| Compound | Space group | Theory | Lowest optical-branch frequency at the BZ center (negative for an imaginary mode) [1/cm] |
|---|---|---|---|
| V5Al | Cmmm | r²SCAN | 151.1 |
| HgIn2PbCl4 | C2/m, monoclinic | PET-OMAD-S (machine-learned potential) | 15.97 |